Q: What does HSE06 give for GaAl5As4Sb2 [P3m1, #156] (strained +3.6% in shear between [0001] and [1-100])?
A: The calculated band gap is 0.6 eV.

Q: What does r2SCAN give for Mn4Al [I4/m, #87]?
A: The formation energy from the elements is 0.2 eV atom⁻¹.